DFT results

| crystal | space group | method | remark | result |
|---|---|---|---|---|
| B13C2(0001) on TiAl3(101), lattice match 4 | - | r2SCAN+rVV10 | - | separation work 4.17 J/m2; d_min (film–substrate) 2.02 Å; work function of B13C2 minus that of TiAl3 0.469 eV |
| AlAs(100) with a HfTe3(001) overlayer, lattice match 2 | - | r2SCAN+rVV10 with HSE06 band edges | this method failed a lab check: a barrier's change between two metals on one substrate | Schottky barrier height for electrons 1.66 eV; Schottky barrier height for holes 0.323 eV |
| Sn(100) on Cu3Al(100) | - | r2SCAN+rVV10 | - | separation work 1.79 J/m2; d_min (film–substrate) 2.62 Å; work function of Sn minus that of Cu3Al -0.754 eV |
| Bi(01-12) on RuSb2(110) | - | r2SCAN+rVV10 | this method failed a lab check: work of separation | separation work 0.617 J/m2 |
| interface between Mo(110) and CaTiO3(100) (orthorhombic perovskite structure) | - | r2SCAN+rVV10 with HSE06 band edges | - | Schottky barrier height for electrons 0.102 eV |
| Cd3Na2Cl8 | R-3m | DFT (r2SCAN) | - | modulus of elasticity in shear 9 GPa; tensile modulus 23 GPa |
| LiSi2N3 | Cmc21 | r2SCAN+rVV10 | - | net magnetization 0.00 μ_B/atom |
| IrZr3N | Cmcm | DFT (r2SCAN) | - | modulus of elasticity in shear 81 GPa; tensile modulus 212 GPa |